First-principles data

the study of doping limits (r²SCAN+rVV10, against HSE06's band edges) run on CdBe4Te5 in I-4, #82 finished: p-type Fermi level limit above E_v = -0.71 eV, CBM energy minus n-type Fermi-level pinning energy = 0.90 eV
the study of doping limits (r²SCAN+rVV10, against HSE06's band edges) run on Ag2GeTe2Se in Cmc21, #36 finished: p-type Fermi level limit above E_v = -0.04 eV
the study of doping limits (r²SCAN, against HSE06's band edges) run on CaAl2P2 in R-3m, #166 finished: p-type Fermi level limit above E_v = -1.08 eV, CBM energy minus n-type Fermi-level pinning energy = -0.118 eV
the study of doping limits (r²SCAN+rVV10, against HSE06's band edges) run on ZnAlSbTe in Pmn21 finished: p-type Fermi level limit above E_v = 0.06 eV, CBM energy minus n-type Fermi-level pinning energy = 0.86 eV
the study of doping limits (r²SCAN+rVV10, against HSE06's band edges) run on BiScSe3 in Pnma, #62 finished: p-type Fermi level limit above E_v = -0.06 eV, CBM energy minus n-type Fermi-level pinning energy = 0.08 eV
the study of doping limits (r²SCAN, against HSE06's band edges) run on Ba3Ga2N4 in Pnna, #52 finished: p-type Fermi level limit above E_v = 0.97 eV
the study of doping limits (r²SCAN+rVV10, against HSE06's band edges) run on BaIn2Te4 in Cccm finished: p-type Fermi level limit above E_v = 0.32 eV, CBM energy minus n-type Fermi-level pinning energy = -0.40 eV, minimum of the electron and hole doping limits = -0.40 eV
the study of doping limits (r²SCAN, against HSE06's band edges) run on BiGaO4 in P2/c, #13 finished: p-type Fermi level limit above E_v = 1.45 eV, CBM energy minus n-type Fermi-level pinning energy = -1.61 eV
the study of doping limits (r²SCAN+rVV10, against HSE06's band edges) run on Mg2HgTe3 in Imm2, #44 finished: p-type Fermi level limit above E_v = 0.17 eV, CBM energy minus n-type Fermi-level pinning energy = 0.29 eV
the study of doping limits (r²SCAN, against HSE06's band edges) run on cubic BaSnO3 in Pm-3m finished: p-type Fermi level limit above E_v = 0.80 eV, CBM energy minus n-type Fermi-level pinning energy = -1.70 eV
the study of doping limits (r²SCAN+rVV10, against HSE06's band edges) run on dipotassium triselenide (K2Se3) in Cmc21, #36 finished: p-type Fermi level limit above E_v = -0.50 eV
the study of doping limits (r²SCAN, against HSE06's band edges) run on Mg2CdSe3 in Cc finished: p-type Fermi level limit above E_v = 0.24 eV, CBM energy minus n-type Fermi-level pinning energy = -0.40 eV, max(n-type doping limit below CBM, p-type doping limit above VBM) = 0.24 eV